DFT results

Compound, Space group, System, Theory, Remark, Result
intermetallic Ag14GaSn, Amm2, "neutral Ag vacancy (site 6 of 7), 32-atom simulation cell", rVV10, -, density of states within about 0.4 eV of the Fermi energy 0.290 states/eV per atom
radium strontium sulfide (RaSrS2), R-3m, "P replacing S, 1 out of 14", HSE06, -, calculated HOMO-LUMO gap 1.201 eV; net spin magnetic moment per cell 1 Bohr magnetons; highest spin moment of any atom 0.323 Bohr magnetons
LiO, Pnma, "(001) surface, 15.4 Å film", rVV10, doubtful: it includes the strain energy of another functional's geometry, specific surface energy 1.15 J/m^2
vanadium manganese tin silicide (V2MnSn5Si), C2, -, PBEsol, -, average bond length from Si to its 10 closest atoms 2.850 angstrom; average bond length from Sn to its 10 closest atoms 2.916 angstrom
Ir2O2F3 (110) surface, C2/c, slab thickness = 8.7 Å, HSE06, doubtful, CBM depth below vacuum 5.89 eV
Sc6IrAg5, C2/m, -, r2SCAN, -, a 4.780 angstrom; lattice parameter b 14.40 angstrom; unit cell dimension c 6.734 angstrom
intermetallic Zr4TiIn5, P4/mmm, "neutral Zr vacancy (site 2 of 2), 40-atom supercell, elemental reference states", SOGGA, doubtful: it includes the strain energy of another functional's geometry, E_f 1.80 eV
red lead (Pb3O4), -, "Ir replacing Pb (6-fold site), 1 out of 12", r2SCAN, -, substitutional energy 0.54 eV
NbTiCN (110) surface, C2/m, slab thickness = 7.8 Å, r2SCAN+rVV10, -, specific surface energy 2.68 J/m^2
HfZr5AlAs2, Amm2, -, HISS, -, calculated energy band gap 0.00 eV
VW3S4Te4, P3m1, "Se replacing Te (site 2 of 4), 1 out of 16", rVV10, -, substitutional energy -0.93 eV
Ca2SiS4 (calcium thiosilicate), Fddd, "(010) surface, slab thickness = 11.9 Å", GW (G0W0 from PBEsol), -, calculated energy band gap 4.81 eV